Computed values

compound & symmetry & case & expt. & method & computed smallest direct gap [eV] \\
\hline
tetragonal ZnSnP₂ (zinc tin diphosphide) & P4̄m2 & -2% biaxial strain parallel to (001) & unstrained ZnSnP2 (I-42d): band gap = 1.62 eV & HSE06 & 1.523 \\
Rb2KTeH & P4/mmm & +2% uniaxial strain along [100] & - & DD-PBE0 & 4.242 \\